* Ti3CuAg2S8 (R-3m): DFT (PBEsol) cell volume per atom 19 Å³/atom
* CaFe2Ni3 (P6/mmm), substitutional sodium on the calcium site, substituted fraction x = 1/6: PET-OMat-S (machine-learned potential) substitution energy 1.6 eV